At the DFT (r2SCAN) level, Pd3SiTe5 (0001) (space group P31m, no. 157) shows a NH3 adsorption energy (r2SCAN) of -1.04 eV.